{"compound": "Fm-3m KCl(100)/F-43m BeS(110) stack, fit 2", "method": "r2SCAN+rVV10 with HSE06 band edges", "valence band offset ΔEv (positive if lower in BeS) [eV]": -1.18, "conduction band offset ΔEc (positive if lower in BeS) [eV]": 1.33}
{"compound": "Fm-3m LiBr(100)/P4_2/nmc Zn3P2(001) stack", "method": "r2SCAN+rVV10 with HSE06 band edges", "valence band offset ΔEv (positive if lower in Zn3P2) [eV]": -3.64, "conduction band offset ΔEc (positive if lower in Zn3P2) [eV]": 1.33}